{"compound": "gaseous Ti(SiMe3)Cl3", "system": "name: trichloro(trimethylsilyl)titanium", "method": "G0W0@ωB97X-D3(BJ)//ωB97X-D3(BJ)", "remark": "not checked against measurements", "binding energy of occupied level 1, counted from the highest, with levels of like energy grouped [eV]": 8.9, "binding energy of occupied level 2, counted from the highest, with levels of like energy grouped [eV]": 11.3, "binding energy of occupied level 3, counted from the highest, with levels of like energy grouped [eV]": 11.6, "binding energy of occupied level 4, counted from the highest, with levels of like energy grouped [eV]": 12.1, "binding energy of occupied level 5, counted from the highest, with levels of like energy grouped [eV]": 12.3, "binding energy of occupied level 6, counted from the highest, with levels of like energy grouped [eV]": 12.9}
{"compound": "gaseous SnEt3", "system": "name: triethyltin", "method": "G0W0@ωB97X-D3(BJ)//ωB97X-D3(BJ)", "remark": "not checked against measurements", "binding energy of occupied level 1, counted from the highest, with levels of like energy grouped [eV]": 7.3, "binding energy of occupied level 2, counted from the highest, with levels of like energy grouped [eV]": 9.2, "binding energy of occupied level 3, counted from the highest, with levels of like energy grouped [eV]": 9.5, "binding energy of occupied level 4, counted from the highest, with levels of like energy grouped [eV]": 12.4, "binding energy of occupied level 5, counted from the highest, with levels of like energy grouped [eV]": 12.6, "binding energy of occupied level 6, counted from the highest, with levels of like energy grouped [eV]": 12.8}
{"compound": "gaseous AsH2Cl", "system": "name: chloroarsine", "method": "G0W0@ωB97X-D3(BJ)//ωB97X-D3(BJ)", "binding energy of occupied level 1, counted from the highest, with levels of like energy grouped [eV]": 10.4, "binding energy of occupied level 2, counted from the highest, with levels of like energy grouped [eV]": 11.5, "binding energy of occupied level 3, counted from the highest, with levels of like energy grouped [eV]": 12.4, "binding energy of occupied level 4, counted from the highest, with levels of like energy grouped [eV]": 13.8, "binding energy of occupied level 5, counted from the highest, with levels of like energy grouped [eV]": 14.0}
{"compound": "gaseous Mn(OH)(acac)", "system": "name: (acetylacetonato)(hydroxo)manganese", "method": "G0W0@ωB97X-D3(BJ)//ωB97X-D3(BJ)", "remark": "not checked against measurements", "binding energy of occupied level 1, counted from the highest, with levels of like energy grouped [eV]": 8.8, "binding energy of occupied level 2, counted from the highest, with levels of like energy grouped [eV]": 8.9, "binding energy of occupied level 3, counted from the highest, with levels of like energy grouped [eV]": 9.0, "binding energy of occupied level 4, counted from the highest, with levels of like energy grouped [eV]": 9.7, "binding energy of occupied level 5, counted from the highest, with levels of like energy grouped [eV]": 9.8, "binding energy of occupied level 6, counted from the highest, with levels of like energy grouped [eV]": 10.3}
{"compound": "gaseous SnCl3Br", "system": "name: bromotrichlorotin", "method": "G0W0@ωB97X-D3(BJ)//ωB97X-D3(BJ)", "binding energy of occupied level 1, counted from the highest, with levels of like energy grouped [eV]": 11.7}
{"compound": "gaseous CH3Br", "system": "name: bromomethane", "method": "G0W0@ωB97X-D3(BJ)//ωB97X-D3(BJ)", "binding energy of occupied level 1, counted from the highest, with levels of like energy grouped [eV]": 10.6, "binding energy of occupied level 2, counted from the highest, with levels of like energy grouped [eV]": 13.5, "binding energy of occupied level 3, counted from the highest, with levels of like energy grouped [eV]": 15.7}
{"compound": "gaseous MnCp(CO)(PF3)", "system": "name: carbonyl(cyclopentadienyl)(trifluorophosphine)manganese", "method": "G0W0@ωB97X-D3(BJ)//ωB97X-D3(BJ)", "remark": "not checked against measurements; a ground state's spin is unsure", "binding energy of occupied level 1, counted from the highest, with levels of like energy grouped [eV]": 7.0, "binding energy of occupied level 2, counted from the highest, with levels of like energy grouped [eV]": 7.5, "binding energy of occupied level 3, counted from the highest, with levels of like energy grouped [eV]": 7.6, "binding energy of occupied level 4, counted from the highest, with levels of like energy grouped [eV]": 8.1, "binding energy of occupied level 5, counted from the highest, with levels of like energy grouped [eV]": 8.4, "binding energy of occupied level 6, counted from the highest, with levels of like energy grouped [eV]": 9.1}
{"compound": "gaseous PF2Cl", "system": "name: chlorodifluorophosphine", "method": "G0W0@ωB97X-D3(BJ)//ωB97X-D3(BJ)", "binding energy of occupied level 1, counted from the highest, with levels of like energy grouped [eV]": 11.4, "binding energy of occupied level 2, counted from the highest, with levels of like energy grouped [eV]": 12.9, "binding energy of occupied level 3, counted from the highest, with levels of like energy grouped [eV]": 15.8, "binding energy of occupied level 4, counted from the highest, with levels of like energy grouped [eV]": 16.1, "binding energy of occupied level 5, counted from the highest, with levels of like energy grouped [eV]": 16.8, "binding energy of occupied level 6, counted from the highest, with levels of like energy grouped [eV]": 18.1}